First-principles data

crystal	system	method	remark	result
H:Si(111) surface	reaction SiHCl(g) + H* → SiH2Cl* (insertion in a surface bond) at a surface Si atom, A_cell = 1.15 nm²	rev-vdW-DF2//r2SCAN+rVV10	not checked against measurements	adsorption energy before reaction (negative if bound) -0.68 eV; reaction energy (from the separated reactants to the product) -2.31 eV
hydroxylated (101) surface of α-cristobalite SiO2, 4.9 OH nm⁻², all single silanols	reaction O-SiMe3* + H2O → O-H* + SiMe3(OH) (inhibitor's displacement; following O-H* + SiMe3(NMe2) → O-SiMe3* + HNMe2; the grafted Si is bonded to one O of the surface), in-plane supercell area 1.63 nm²	ωB97M-V//r2SCAN+rVV10 with a CCSD(T) cluster correction	not checked against measurements	adsorption energy before reaction (negative if bound) -0.62 eV; reaction energy (from the separated reactants to the separated products) 0.55 eV; reaction energy (from the separated reactants to the adsorbed products, before desorption) -0.30 eV; desorption energy of the gaseous product 0.85 eV